{"compound": "amorphous HfO2 with 6.7 OH per nm²", "system": "reaction O-H* + HfCpCl3 → O-HfCl3* + CpH (HfCpCl3 = trichloro(cyclopentadienyl)hafnium) at a full inhibitor layer of acetic acid (bound by AcOH + OH* → C2H3O2* + H2O; 6.7 per nm²), less one molecule per cell,, 1.19 nm² cell, gas at 10 Pa", "method": "transition-state theory on optB88-vdW//r2SCAN+rVV10", "remark": "not checked against measurements; a lower path may exist; a surface atom is drawn up, over an unknown barrier; an unconfirmed saddle; one patch of a glass that a learned potential made; the top may be a constrained point on the way into the layer; with estimated vibrations", "log10 of the net rate per site in s⁻¹, ignoring competing reactions (150 °C)": -7.6, "log10 of the net rate per site in s⁻¹, ignoring competing reactions (250 °C)": -6.1, "log10 of the net rate per site in s⁻¹, ignoring competing reactions (350 °C)": -5.4}
{"compound": "amorphous SiO2 with 4.1 OH/nm²", "system": "reaction O-H* + Ru(acac)3 → O-Ru(acac)2* + Hacac (Ru(acac)3 = tris(acetylacetonato)ruthenium) at a full inhibitor layer of (dimethylamino)trimethylsilane (bound by SiMe3(NMe2) + H* → SiC3H9* + C2H7N; 2.8 per nm²), less one molecule per cell,, supercell area 1.45 nm², p_gas = 10 Pa", "method": "transition-state theory on rev-vdW-DF2//r2SCAN+rVV10", "remark": "not checked against measurements; crowded by its periodic images; from a constrained structure, not a true saddle; one patch of a glass that a learned potential made; the slab has a lower form; the top may be a constrained point on the way into the layer; with estimated vibrations", "log10 of the net rate per site in s⁻¹, ignoring competing reactions (150 °C)": -19.3, "log10 of the net rate per site in s⁻¹, ignoring competing reactions (250 °C)": -16.5, "log10 of the net rate per site in s⁻¹, ignoring competing reactions (350 °C)": -14.5}
{"compound": "TiN(111), with a full layer of F in the places of the next N", "system": "reaction F* + HfCp(NMe2)3 → NMe2* + Hf(C5H5)F(NMe2)2 (HfCp(NMe2)3 = (cyclopentadienyl)tris(dimethylamido)hafnium), 0.93 nm² cell, gas at 10 Pa", "method": "transition-state theory on r2SCAN+rVV10", "remark": "this method missed its lab check on sticking probabilities; a lower path may exist; a structure isn't fully relaxed; crowded by its periodic images", "log10 of the net rate per site in s⁻¹, ignoring competing reactions (150 °C)": -25.7, "log10 of the net rate per site in s⁻¹, ignoring competing reactions (250 °C)": -21.9, "log10 of the net rate per site in s⁻¹, ignoring competing reactions (350 °C)": -19.3, "log10 of the net rate per site in s⁻¹, ignoring competing reactions (450 °C)": -17.4}
{"compound": "W(110)-(2×1)-O (0.5 ML, threefold hollow sites)", "system": "reaction [C4H9S]* + MoCl5 → Cl* + [C4H9S]MoCl4 at a full inhibitor layer of butanethiol (bound by BuSH → C4H9S* + ½ H2; 5.3 per nm²), supercell area 1.70 nm², p_gas = 10 Pa", "method": "transition-state theory on r2SCAN+rVV10", "remark": "not checked against measurements; a higher saddle may lie on the way; an inhibitor lifts off the surface, over an unknown barrier; each molecule is taken to wait as the bound ion; from a constrained structure, not a true saddle; the adsorbed precursor is ionized, so this holds only at about one per cell; with estimated vibrations", "log10 of the net rate per site in s⁻¹, ignoring competing reactions (250 °C)": -2.9, "log10 of the net rate per site in s⁻¹, ignoring competing reactions (400 °C)": -2.1, "log10 of the net rate per site in s⁻¹, ignoring competing reactions (550 °C)": -1.8}
{"compound": "bare Ru(0001) surface", "system": "reaction Ru(tmm)(CO)3 → C7H5O3Ru* + H* (by C-H scission; Ru(tmm)(CO)3 = tricarbonyl(trimethylenemethane)ruthenium) at a full inhibitor layer of phenol (bound by phenol → C6H5O* + ½ H2; 2.5 per nm²), supercell area 1.57 nm², p_gas = 10 Pa", "method": "transition-state theory on optB88-vdW//r2SCAN+rVV10", "remark": "not checked against measurements; assumes that the H is carried off; with estimated vibrations", "log10 of the net rate per site in s⁻¹, ignoring competing reactions (150 °C)": -21.8, "log10 of the net rate per site in s⁻¹, ignoring competing reactions (250 °C)": -17.9, "log10 of the net rate per site in s⁻¹, ignoring competing reactions (350 °C)": -15.2}
{"compound": "bare Cu(111) surface", "system": "reaction [C6H5N]H* + RuO4 → [C6H5N]ORuO2(OH)* at a full inhibitor layer of aniline (bound by aniline → C6H6N* + ½ H2; 5.4 per nm²), less one molecule per cell,, supercell area 1.48 nm², p_gas = 10 Pa", "method": "transition-state theory on rev-vdW-DF2//r2SCAN+rVV10", "remark": "not checked against measurements; the adsorbed precursor is ionized, so this holds only at about one per cell; with estimated vibrations", "log10 of the net rate per site in s⁻¹, ignoring competing reactions (350 °C)": -2.5}